Computed values

## HfIr3 (space group Pm-3m), at 2 GPa
HSE06 results
lowest optical phonon at the zone centre (negative if imaginary): 142.7 cm⁻¹

## rhombohedral AuNi5Sn6 (space group R-3, No. 148), biaxial ε∥ = -0.75%, (0001) plane
PBEsol results
lowest optical phonon at the zone centre (negative if imaginary): 68.47 cm⁻¹